In7N2PAs4 in Imm2, No. 44, neutral P self-interstitial (P_i), 28-atom simulation cell, with respect to the elemental phases | HSE06 hybrid DFT (remark: doubtful: it includes the strain energy of another functional's geometry) | formation energy E_f 0.38 eV
G-phase MnAl12, Pb dopant on an Al site (PbAl), on 1 of 24 sublattice sites | r2SCAN meta-GGA | lattice parameter along the a axis 7.502 Å | ⟨d⟩ from the doped site to its 11 NNs 2.907 Å | relative change in mean atomic volume 3.392 %
FeRh4Si2 in R-3m, No. 166, Ni dopant on a Fe site (NiFe), on 1 of 4 sublattice sites | HSE06 hybrid DFT | density of states within about 0.4 eV of the Fermi energy 0.244 states/eV per atom | spin polarisation near the Fermi level -10.45 % | total magnetic moment per cell 15.26 μB | largest atomic spin magnetic moment 3.594 μB
CaBe2Ge2-type SrPd2Sb2, (100)-oriented surface, t_film = 6.9 Å | DFT (PBEsol) | surface energy per unit area 0.85 J/m²
Fe6Si in R-3m, No. 166, Ru dopant on a Fe site (RuFe) (next to 8 Fe), on 1 of 24 sublattice sites | DFT (PBEsol) | substitution energy E_sub 0.77 eV
Sc5RhPd4 in P4/mmm, (101) surface, 12.8 Å film | r2SCAN+SOC | work function Φ 3.55 eV
PtCu2 in I41/amd, (001) surface, 5.6 Å film | DFT (PBEsol) | calculated band gap Eg 0.00 eV
Ag2RuBr6 in R-3, No. 148 | BEEF-vdW | B0 14 GPa
ordered Hf0.6Zr0.4C in I4/mmm, No. 139, neutral Hf vacancy (VHf) (site 2 of 2), 50-atom simulation cell, with respect to the elemental phases | SG4 (remark: doubtful: it includes the strain energy of another functional's geometry) | formation energy E_f 9.93 eV
Pd5Au2Sb in C2/m, No. 12, neutral Sb vacancy (VSb), 32-atom simulation cell, with respect to the elemental phases | TM (remark: doubtful: it includes the strain energy of another functional's geometry) | formation energy E_f 3.86 eV
Hf4ZnGa in P4/mcc, No. 124, (101)-oriented surface, t_film = 6.1 Å | HSE06 hybrid DFT | work function Φ 3.77 eV
Na3LiWO5 in P-1, No. 2 | WC (remark: doubtful: it includes the strain energy of another functional's geometry) | E_f -2.06 eV per atom
NaLi2Sb in Fm-3m, No. 225, (110)-oriented surface, t_film = 12.0 Å | MS0 | calculated min. direct gap 1.086 eV
GdScO3 in Pnma, No. 62, Er dopant on a Gd site (ErGd), 12.5% Er-doped | DFT (PBEsol) | lattice parameter along the a axis 5.710 Å | b 7.893 Å | cell length c 5.437 Å | ⟨d⟩ from the doped site to its 8 NNs 2.471 Å | relative change in mean atomic volume -0.353 %
Rb3Li3ZnCd2S6 in F222, No. 22 | SOGGA11 (remark: doubtful: it includes the strain energy of another functional's geometry) | E_f -0.96 eV per atom
VNiSi in Pnma, No. 62, (010)-oriented surface, t_film = 3.5 Å | DFT (PBEsol) | calculated band gap Eg 0.00 eV
CaAlGaB2O7 in R3c, No. 161 | SCAN (remark: doubtful: it includes the strain energy of another functional's geometry) | E_f -2.87 eV per atom
Sc2BiSe in R-3m, No. 166, Ti dopant on a Sc site (TiSc), on 1 of 14 sublattice sites | vdW-DF2 (remark: doubtful: it includes the strain energy of another functional's geometry) | substitution energy E_sub 1.49 eV
monoclinic In2Ge2O7, Be dopant on an In site (BeIn), on 1 of 6 sublattice sites | r2SCAN+rVV10 | total magnetic moment per cell 1 μB | largest atomic spin magnetic moment 0.151 μB
Ca2Ir4ZnGa3 in P-4m2, No. 115, neutral Ir vacancy (VIr) (site 2 of 3), simulation box of 40 atoms | r2SCAN+D3(BJ) | density of states within about 0.4 eV of the Fermi energy 0.374 states/eV per atom
In6PSb5 in Cm, No. 8, neutral P on the Sb site (PSb) (site 2 of 5), simulation box of 36 atoms | r2SCAN meta-GGA | average nearest-neighbor outward relaxation at the defect site -0.203 Å | max. displacement of host atoms 0.226 Å
ordered In0.2Al0.8P in I-4, No. 82, (100)-oriented surface, t_film = 17.5 Å | AM05 (remark: doubtful: it includes the strain energy of another functional's geometry) | surface energy per unit area 1.49 J/m²
PbHg4Se5 in Imm2, No. 44 | r2SCAN meta-GGA | average volume per atom 31.3 A^3/atom
Bi3InS6 in P2_1/m, No. 11 | r2SCAN meta-GGA (remark: doubtful: it includes the strain energy of another functional's geometry) | E_f -0.47 eV per atom